Computed values

compound & system & functional & remark & dopant or impurity segregation energy, bulk Cu substitutional site as zero (negative if trapped) [eV] \\
\hline
yttrium at the Σ5 (001) twist grain boundary in face-centered cubic copper & substituted for Cu where the boundary is most open, one solute atom per 0.64 nm² of grain boundary & r²SCAN & this method missed its lab check & -1.32 \\